At the rev-vdW-DF2 level, an ordered monolayer of the thiol C12H26S (R-SH → RS* + H*, R = dodecyl, H* on a surface anion) on clean (110) facet of RuO₂ (2.55 molecules per nm², 1 per cell) (remark: this kind of calculation missed its lab check; r2SCAN+rVV10's magnetism here may be an artefact; without spin, though the layer may be magnetic) shows a monolayer thickness (top atom of the uncoated surface to top atom of the molecules, excluding H) of 7.9 Å.